Simulation summary

[r2SCAN-D4//ωB97X-D3(BJ)] gas-phase reaction e + HfOF₂ → HfOF + F⁺ + 2e (remark: not checked against measurements): thermodynamic threshold (T = 0 K) = 23.83 eV
[B2GP-PLYP-D3(BJ)//ωB97X-D3(BJ)] the gas-phase dissociative ionization e⁻ + SeO(OH) → SeO⁺ + OH + 2 e⁻ (remark: not checked against measurements): thermodynamic threshold (T = 0 K) = 12.37 eV
[ωB97M-V//ωB97X-D3(BJ)] the gas-phase dissociative electron attachment e⁻ + RuO2I → RuOI⁻ + O (remark: not checked against measurements; unsure, as CCSD(T) disagrees): thermodynamic threshold (T = 0 K) = 1.99 eV
[ωB97M-V//ωB97X-D3(BJ)] gas-phase ion-pair formation e⁻ + IrCp(C4H6) → IrCp⁻ + 1,3-C4H6⁺ + e⁻, ligand: butadiene (remark: not checked against measurements): thermodynamic threshold (T = 0 K) = 12.32 eV
[r2SCAN-D4//ωB97X-D3(BJ)] reaction LaFCl₂(g) + e⁻ → LaFCl⁻(g) + Cl(g) (remark: not checked against measurements): thermodynamic threshold (T = 0 K) = 4.44 eV
[B2GP-PLYP-D3(BJ)//ωB97X-D3(BJ)] the gas-phase dissociative ionization e⁻ + TiCl → Ti⁺ + Cl + 2 e⁻ (remark: not checked against measurements): thermodynamic threshold (T = 0 K) = 11.09 eV
[ωB97M-V//ωB97X-D3(BJ)] the gas-phase dissociative electron attachment e⁻ + P2 → P⁻ + P, parent molecule: diphosphorus (remark: not checked against measurements): thermodynamic threshold (T = 0 K) = 4.32 eV
[CCSD(T)//ωB97X-D3(BJ)] TaF(OH)⁺ + F + 2e⁻ channel in electron ionization of gaseous TaF₂(OH) (remark: not checked against measurements): thermodynamic threshold (T = 0 K) = 14.05 eV
[ωB97M-V//ωB97X-D3(BJ)] the gas-phase dissociative electron attachment e⁻ + Ru(allyl)Cl(CO) → Ru(allyl)(CO) + Cl⁻ (remark: not checked against measurements): thermodynamic threshold (T = 0 K) = 0.31 eV
[B2GP-PLYP-D3(BJ)//ωB97X-D3(BJ)] the gas-phase ion-pair formation e⁻ + ZrF2(NMe2)2 → ZrF(NMe2)2⁺ + F⁻ + e⁻ (remark: not checked against measurements): thermodynamic threshold (T = 0 K) = 9.14 eV
[PBE0-D3(BJ)//ωB97X-D3(BJ)] reaction ReBr₄(g) + e⁻ → ReBr₃⁻(g) + Br(g) (remark: not checked against measurements): thermodynamic threshold (T = 0 K) = 0.25 eV
[PBE0-D3(BJ)//ωB97X-D3(BJ)] the gas-phase dissociative electron attachment e⁻ + SiH2I2 → SiHI2⁻ + H (remark: not checked against measurements): thermodynamic threshold (T = 0 K) = 0.81 eV
[B2GP-PLYP-D3(BJ)//ωB97X-D3(BJ)] dissociative electron attachment to gas-phase WCl₅(OH) producing WCl₅⁻ and OH (remark: not checked against measurements): thermodynamic threshold (T = 0 K) = -0.25 eV
[CCSD(T)//ωB97X-D3(BJ)] dissociative electron attachment to gas-phase HF yielding H⁻ and F (remark: not checked against measurements): thermodynamic threshold (T = 0 K) = 5.08 eV
[PBE0-D3(BJ)//ωB97X-D3(BJ)] the gas-phase dissociative electron attachment e⁻ + BHFCl → BFCl + H⁻ (remark: not checked against measurements): thermodynamic threshold (T = 0 K) = 3.76 eV
[ωB97M-V//ωB97X-D3(BJ)] the gas-phase dissociative electron attachment e⁻ + AsH2(NHMe) → AsH(NHMe)⁻ + H (remark: not checked against measurements): thermodynamic threshold (T = 0 K) = 2.03 eV